DFT results

## bare monoclinic HfO2(-111), F atom (bonded to Xe) of intact adsorbed XeF2, coverage 0.76 per nm²
r2SCAN ΔSCF on r2SCAN+rVV10 geometries results
remark: not checked against measurements; at best metastable, as a reacted form is lower; less sure, as electrons probably drifted into a level that the hole pulls down
EB(F 1s) − EB(F 1s, F bonded to Xe in XeF2 gas): -0.73 eV
electronic relaxation part of the fluorine 1s XPS shift, referenced to F attached to Xe in XeF2 vapour: -2.10 eV

## clean m-ZrO2(-111), F atom (in F4W; bonded to W, and to Zr of the surface; F-W 2.18 Å, F-surface Zr 2.10 Å) of the adsorbed product of the step WF5* → WF4* + F* (earlier: WF6 dissociates at its bond to F), adsorbed at a surface density of 0.75 × 10¹⁴ per cm²
PBEsol ΔSCF on r2SCAN+rVV10 geometries results
remark: not checked against measurements; the product may have lower forms
EB(F 1s) − EB(F 1s, F bonded to W in WF6 gas): -3.57 eV

## amorphous Al2O3 with 7.2 OH per nm², F atom (in a molecule with no bond to the surface; bonded to C; one of 8 alike) of intact adsorbed octafluorocyclobutane, coverage 0.90 per nm²
PBEsol ΔSCF on r2SCAN+rVV10 geometries results
remark: not checked against measurements; one small patch, and a learned potential made the glass; the surface is metastable, as it has a lower form; a bond of the surface opens
EB(F 1s) − EB(F 1s, F bonded to C in C4F8 gas): -1.44 eV

## pristine In0.5Ga0.5As(110), F atom (in F2N; bonded to N; one of 2 alike) of reacted NF3 (split into F2N (on As) and F (on Ga and In)), adsorbed at a surface density of 0.69 × 10¹⁴ per cm²
r2SCAN ΔSCF on r2SCAN+rVV10 geometries results
remark: not checked against measurements; the alloy is an ordered stand-in; other products may be lower; less sure, as electrons probably drifted into a level that the hole pulls down
EB(F 1s) − EB(F 1s, F bonded to N in NF3 gas): -4.34 eV
electronic relaxation part of the fluorine 1s XPS shift, referenced to F attached to N in NF3 vapour: -2.74 eV